{"formula": "amorphous ZrF4", "case": "reaction ZrH2* + F* + SiH4(g) → ZrH3* + SiH3F(g) at a top Zr atom (originally bonded to 6 F), 1.39 nm² cell", "xc": "RPBE//r2SCAN+rVV10", "remark": "not checked against measurements; one site of one small amorphous model", "energy change on ligand uptake [eV]": 0.50}
{"formula": "F-terminated m-ZrO2(-111) (18.0 F nm⁻²)", "case": "reaction Zr(OCH3)3* + F* + Si(CH3)3(OCH3)(g) → Zr(OCH3)4* + SiF(CH3)3(g) at a top Zr atom (originally bonded to 6 F; already out on the surface, 6.4 Å from its lattice site), rebuilt surface geometry, in-plane cell area 1.33 nm²", "xc": "rev-vdW-DF2//r2SCAN+rVV10", "remark": "not checked against measurements; includes a rearrangement of the surface; the surface has many rebuilt forms, and lower ones may exist; the surface is metastable, as it has a lower form", "energy change on ligand uptake [eV]": -0.50}
{"formula": "GaF3(01-12) with one added GaF3 unit", "case": "reaction Ga(OCH3)* + F* + CH3OH(g) → Ga(OCH3)2* + HF(g) at the added Ga atom (originally bonded to 6 F), 2.01 nm^2 surface supercell", "xc": "HSE06-D3(BJ)//r2SCAN+rVV10", "remark": "not checked against measurements; a state may be metastable", "energy change on ligand uptake [eV]": -0.22}
{"formula": "ZrF4(-111) in the β phase", "case": "reaction Zr(NMe2)3* + F* + Ga(NMe2)3(g) → Zr(NMe2)4* + GaF(NMe2)2(g) at a top Zr atom (originally bonded to 6 F), 1.80 nm^2 surface supercell", "xc": "HSE06-D3(BJ)//r2SCAN+rVV10", "remark": "not checked against measurements; a state may be metastable", "energy change on ligand uptake [eV]": 0.44}